DFT results

wurtzite GaN in P63mc, Ge on Ga's site next to Mg on Ga's site, charge 0, C1 symmetry, local vibrational mode: the 3rd highest of 4, in a phonon gap by PBEsol at r2SCAN's lattice (remark: its lab check passed, but had no case like this) => harmonic wavenumber 358 cm-1
α-quartz silica in P3_221, #154, technetium atom occupying a silicon lattice site (TcSi), total magnetic moment 3 μB for q = 0 and 4 μB for q = -1 by r2SCAN meta-GGA (remark: this method missed its lab check) => transition level above valence band (0/-1) 4.27 eV, transition level below conduction band (0/-1) 2.34 eV
perovskite BaTiO3 with 1 Mg for Ti and 1 O vacancy in 8 formula units, lowest arrangement found, stress-free, space group Cm, pseudocubic axes a ≤ b ≤ c, single domain at 0 K and fixed strain by r2SCAN+rVV10 with PBEsol's Born charges and ε∞ (remark: this method missed its lab check; the cell is polar, so this may be a frozen ferroelectric's response) => lowest principal static permittivity 28.6, middle principal static permittivity 78.3, highest principal static permittivity 98.9
amorphous multicomponent oxide with In, Ga and Zn cations in a mole ratio of 2:3:1, O atom (bonded to 2 In, 1 Ga and 1 Zn at 1.97 to 2.21 Å), no defects, quench #3 by r2SCAN meta-GGA (remark: such values missed their lab check; a learned potential made the glass; the sign means little, as η is near 1) => quadrupole coupling C_Q of ¹⁷O -1.83 MHz, field-gradient asymmetry η 0.92
gallium zinc oxide (amorphous, 1 Ga per 1 Zn), O atom (bonded to 1 Ga and 2 Zn at 1.82 to 2.04 Å), no defects, quench #7 by HSE06 on r2SCAN geometries (remark: such values missed their lab check; a learned potential made the glass) => quadrupole coupling C_Q of ¹⁷O 5.42 MHz
fluorinated rutile SnO2(110), with 9.3 F per nm², ligand transfer F* + Hhfac → hfac* + HF, which hands hfac to a top Sn atom (originally bonded to 5 O and 1 F), 1.29 nm² cell by transition-state theory on r2SCAN+rVV10 (remark: this method missed its lab check on barriers; a lower path may exist; sensitive to the slab's thickness; the products lie above the transition state) => log10 of the rate constant of crossing the barrier in s⁻¹ (from the adsorbed state, 150 °C) 1.7, log10 of the rate constant of crossing the barrier in s⁻¹ (from the adsorbed state, 250 °C) 3.8, log10 of the rate constant of crossing the barrier in s⁻¹ (from the adsorbed state, 350 °C) 5.1
clean Si(001)-(2×1) under −1.5% biaxial strain, neutral Al atom on Si's site, surface supercell of 2.29 nm² by r2SCAN+rVV10 => mean length of the Al atom's bonds to the host (in the top atomic layer) 2.40 Å, mean length of the Al atom's bonds to the host (in the third atomic layer (between the dimer rows)) 2.42 Å, mean length of the Al atom's bonds to the host (in the fourth atomic layer (between the dimer rows)) 2.43 Å, mean length of the Al atom's bonds to the host (in the sixth atomic layer) 2.41 Å, mean length of the Al atom's bonds to the host (in the ninth atomic layer) 2.41 Å
cyclo-CCH2CHCHCH adsorbed on the Hf/N-terminated HfN(100) surface by optB88-vdW//rev-vdW-DF2 (remark: the same calculation in rev-vdW-DF2 missed its lab check) => formation energy (against CH4(g) and H2(g)) 5.12 eV
splitting of surface-bound Nb(CH3)3Cl2 into adsorbed Nb(CH2)(CH3)2Cl2 and one hydrogen adatom on the silicon-terminated (10-12) face of NbSi2 precovered with 5.2 iodine atoms per square nanometer, A = 1.53 nm² by optB88-vdW//rev-vdW-DF2 (remark: the same calculation in rev-vdW-DF2 missed its lab check on clean surfaces' barriers; it binds differently on the clean surface) => energy of the transition state less that on the clean surface, both relative to the gas 1.64 eV
α-alumina, germanium-germanium pair (GeAl–GeAl), charge +1, spin 1/2, about C3 symmetry, nucleus: Ge with 6 O at 1.87 to 1.94 Å, part of the defect, 2.84 Å from the atom with the most spin by HSE06 hybrid DFT (remark: this charge is never the stable one) => quadrupole coupling eQVzz/h of ⁷³Ge -7.13 MHz, field-gradient asymmetry η 0.00, net spin on the atom (in its Voronoi cell) -0.001 electrons, net p spin on the atom (in its PAW sphere) -0.001 electrons, net d spin on the atom (in its PAW sphere) -0.001 electrons
ligand-exchange pathway from SiF2(CH2CH3)2 + Zn(C2H5)2 to SiF(CH2CH3)3 + Zn(C2H5)F in the gas phase by ωB97X-D3(BJ) => activation entropy at 298 K and 1 bar (from separated reactants, singlet path) -208.1 J/(mol K), zero-point contribution to the activation enthalpy (from separated reactants, singlet path) 4.0 kJ/mol
a free-standing (0001) film of 6 cation layers cut from wurtzite (P63mc) AlN, 2×2 cell, with 3 × (F⁻ added on the positive face and H⁺ added on the negative face) per 33 Å² cell by PBEsol on r2SCAN+rVV10 geometries (remark: not checked against measurements; the bare film is only metastable) => energy change from the bare film (per pair of charges put on the faces, taking up HF, negative if favorable) -5.046 eV
indium phosphide, gallium atom occupying a phosphorus lattice site (GaP), charge 0, spin 1, about C3v symmetry, nucleus: In with 4 P at 2.56 Å, 6.46 Å from the atom with the most spin, mean of 6 alike by DD-PBE0 on HSE06 geometries (remark: the ground state is unsure; the isotropic part lacks core polarization) => isotropic ¹¹⁵In hyperfine coupling a 19.8 MHz, axial ¹¹⁵In hyperfine coupling b (A∥ = a + 2b) 3.81 MHz
Mo(110), with half a layer of O in threefold hollows (2×1), one impact of a neutral 25 eV Xe atom, incident along the normal, aimed at a point 0.1 Å from the highest Mo atom, on a line that passes 1.77 Å from O 1.1 Å above the top and 1.78 Å from O 1.1 Å above the top, slab at 0 K, depths below the host's highest atom, negative above it by r2SCAN molecular dynamics (remark: one trajectory, not a mean) => distance from the projectile to its nearest atom (at 73.3 fs) 2.68 Å, distance from the projectile to its nearest atom (at 115.2 fs) 2.59 Å, distance from the projectile to its nearest atom (at 199.2 fs) 2.94 Å, distance from the projectile to its nearest atom (at 282.2 fs) 3.45 Å, distance from the projectile to its nearest atom (at 360.2 fs) 3.84 Å, distance from the projectile to its nearest atom (at 444.2 fs) 4.59 Å
aqueous-phase oxidation of Zn(OH)(H2O)2-SH (a model cluster for ZnS) with Br2 at the Zn-S bond, 3 additional explicit water molecules, 1 M etchant, stepwise oxidation by ωB97M-V/C-PCM//B3LYP-D4 (remark: this method missed its lab check; the metal has fewer neighbors than in many solids, so may react far more easily than its film; the metal may hold too few waters; ωB97M-V's barriers on metals are below measured ones) => Gibbs energy barrier at 25 °C (largest rise from the reactants or any minimum reached first) 46.5 kJ/mol, log10 of the Eyring rate per bond in s⁻¹ (25 °C, 1 mol/L of etchant) 4.6
isolated Ag adatom on Ni(111) under 1.5% biaxial tensile strain by transition-state theory on RPBE (remark: not checked against measurements; only a scale, as the barrier is under 3 kT) => rate per path of hopping in the easiest direction (25 °C) 1.7e+11 s⁻¹, rate per path of hopping in the easiest direction (100 °C) 2.4e+11 s⁻¹, rate per path of hopping in the easiest direction (250 °C) 3.7e+11 s⁻¹, rate per path of hopping in the easiest direction (400 °C) 4.7e+11 s⁻¹
Si(111):F (1 F per top Si), etch step (*Si)SiF3 + Cl2(g) → *SiCl + SiClF3(g) (Cl2 breaking the last Si-Si back bond; once the site has reacted with 2 F2), in-plane cell area of 1.15 nm² by r2SCAN+rVV10 (remark: an adsorbed atom starts beneath the surface; its k-points omit Γ, so the gap may be too wide; may include the relief of strain in an etched pit) => highest occupied level of the slab (after the step, with any gaseous product gone, relative to vacuum) -6.87 eV, lowest unoccupied level of the slab (after the step, with any gaseous product gone, relative to vacuum) -5.37 eV
tantalum in Im-3m, #229, interstitial iron (Fe_i) by RPBE on r2SCAN geometries (remark: not checked against measurements) => solution energy (against bulk Fe) 2.67 eV
monoclinic ZrO2 in P21/c, Ca on Zr's site next to Cl on O's site, charge 0, spin 1/2, on the O site with 3 Zr at a mean 2.09 Å, about C1 symmetry, nucleus: O with 2 Zr at 2.13 to 2.22 Å, 1 Ca at 2.31 Å, 1 Cl at 2.43 Å and 1 O at 2.44 Å, with the most spin by DD-PBE0 on HSE06 geometries (remark: this charge is never the stable one) => isotropic ¹⁷O hyperfine coupling a -40.9 MHz, axial ¹⁷O hyperfine coupling b (A∥ = a + 2b) -114 MHz, quadrupole coupling eQVzz/h of ¹⁷O -12.5 MHz, net spin on the atom (in its Voronoi cell) 0.728 electrons
protonolysis reaction SiH2I2(g) + CH3C(O)OH(g) → SiH2IOC(CH3)(O)(g) + HI(g) by ωB97M-V//ωB97X-D3(BJ) => Eckart tunneling factor at the highest transition state (100 °C) 1, Eckart tunneling factor at the highest transition state (200 °C) 1, Eckart tunneling factor at the highest transition state (300 °C) 1, Eckart tunneling factor at the highest transition state (400 °C) 1
amorphous Ta2O5 with 4.7 OH/nm², reaction O-H* + O-Zr(C5H5)(NMe2)2* → (O)2Zr(C5H5)(NMe2)* + HNMe2 (later ligand exchange; following O-H* + ZrCp(NMe2)3 → O-Zr(C5H5)(NMe2)2* + HNMe2; the grafted Zr is bonded to one O of the surface; one surface proton has also moved), surface supercell of 1.27 nm² by ωB97M-V//r2SCAN+rVV10 (remark: r2SCAN+rVV10 missed its lab check on barriers; a higher saddle may lie on the way; one patch of a glass that a learned potential made; the forward barrier counts from a state in which a bond has already changed; the saddle covers only a later part of the step; the saddle may be that of another motion; the starting surface has a lower form) => activation barrier (from the start of the path) 0.13 eV, overall barrier (largest rise from any state to a later one, desorption included) 1.00 eV
gallium zinc oxide (amorphous, 2 Ga per 1 Zn), O atom (bonded to 3 Ga and 1 Zn; 2.94 Å from the defect) at interstitial H (charge +1; as a hydroxyl; nearest metals Zn at 2.4 Å, Ga at 2.4 Å, Ga at 2.5 Å, Zn at 2.6 Å and Ga at 2.7 Å) by r2SCAN meta-GGA (remark: not checked against measurements; a learned potential made the glass; without the cell's charged background, about 0.2 eV higher per unit of positive charge; with the core hole its sign may differ) => initial-state O 1s binding-energy shift (relative to its element's mean in the defect-free film) 0.50 eV, initial-state O 1s binding-energy shift (relative to the same atom without the defect) 0.23 eV
hydroxylated anatase TiO2(001), with 4.7 terminal OH per nm², Ti atom (in Br2HOTi; bonded to O and 2 Br, and to 2 O of the surface) of the adsorbed product of the step O-TiBr3* + H2O → O-TiBr2(OH)* + HBr (earlier: TiBr4 binds at O-H and loses Br as HBr), coverage 0.78 per nm² by r2SCAN ΔSCF on r2SCAN+rVV10 geometries (remark: its lab check passed, but had no case like this; the real surface's full reconstruction is left out; its calibration, in a metal, may not carry over; the product may have lower forms; less sure for a transition metal in a compound) => core-level Ti 2p3/2 binding energy (from the vacuum level of the adsorbate-free surface, calibrated to one measured line) 462.88 eV
In2S3 bilayer (α-In2Se3 type) with the upper layer fourfold side up on the lower layer fourfold side down, sliding from AbBcA BaCcB to AbBcA CbAaC, strain: -2% biaxial, stacking order: bottom → top, anions: uppercase by rev-vdW-DF2 (remark: not checked against measurements) => 2D elastic constant C11 of one layer 85.8 N/m, 2D elastic constant C12 of one layer 36.1 N/m